With r2SCAN on HSE06 geometries, we obtain for a lutetium dopant on a hafnium site next to a scandium dopant on a hafnium site in monoclinic hafnium oxide (charge -1, spin 1/2, about C1 symmetry, nucleus: O with 1 Sc at 2.10 Å, 1 Hf at 2.20 Å and 1 Lu at 2.24 Å, with the most spin) (remark: this charge is never the stable one) a CQ(¹⁷O) of -12.9 MHz and an atomic spin population (Voronoi partitioning) of 0.726 electrons.